First-principles data

formula  symmetry  system  functional  remark  charge transition level ε(+2/+1) in the bulk, relative to the VBM [eV]  charge transition level ε(+1/0) in the bulk, relative to the VBM [eV]
Si  #227  interstitial beryllium atom at a 90° Shockley partial dislocation, Burgers vector 1/6⟨112⟩, line along ⟨110⟩, glide plane (111), core structure: glide set, with the single-period reconstruction, one defect per 15.4 Å of line  r2SCAN  not checked against measurements  0.14  0.55